- a single Ta adatom at a B step (with a triangular microfacet) of Re(0001): transition-state theory on RPBE with r2SCAN+rVV10's prefactor (remark: the same calculation in r2SCAN+rVV10 missed its lab check on barriers) Γ_edge per path for hops along the step foot at 25 °C 3.7e+06 s⁻¹, Γ_edge per path for hops along the step foot at 100 °C 5.2e+07 s⁻¹, Γ_edge per path for hops along the step foot at 250 °C 1.1e+09 s⁻¹, Γ_edge per path for hops along the step foot at 400 °C 5.6e+09 s⁻¹